DFT results

At the ωB97X-D3(BJ) level, gaseous ZrCpF3⁻ (doublet, anion of: (cyclopentadienyl)trifluorozirconium) shows a largest F-Zr-F angle of 130 degrees.